DFT results

compound  space group  theory  result
LiSr2BiO  No. 123  r2SCAN meta-GGA  in-plane (ab) hole effective mass 0.59 m_e; m_h* along c 0.057 m_e
Cu4AgBi  No. 216  r2SCAN meta-GGA  3d-projected electron count per Cu site in the occupied bands 9.8; occupied Cu 3d band center relative to the Fermi level -2.85 eV; 4d-projected electron count per Ag site in the occupied bands 9.8; occupied Ag 4d band center relative to the Fermi level -4.99 eV; 6s-projected electron count per Bi site in the occupied bands 1.9; occupied Bi 6s band center relative to the Fermi level -11.05 eV
Rh2HfGa  Fm-3m  r2SCAN meta-GGA  N(E_F) 0.69 per eV per atom
La4CoNi  No. 11  r2SCAN meta-GGA  resistivity × MFP, worst axis 64.7 ×10⁻¹⁶ Ω m²
hafnium digermanide  No. 70  r2SCAN meta-GGA  mean Bader atomic volume of hafnium 14.4 Å^3; mean Bader atomic volume of germanium 19.2 Å^3
Co3NiSb12  No. 148  r2SCAN meta-GGA  absolute value of the nuclear quadrupole coupling constant of nickel 6.49 MHz; Ni NQR frequency ν_NQR (highest line) 3.24 MHz
Ag14Mn2Se9  No. 147  r2SCAN meta-GGA  mean Bader atomic volume of silver 21.1 Å^3; mean Bader atomic volume of manganese 14.3 Å^3; mean Bader atomic volume of selenium 26.7 Å^3
CuInZrTe3  No. 63  r2SCAN+rVV10  N(E_F) 0.036 per eV per atom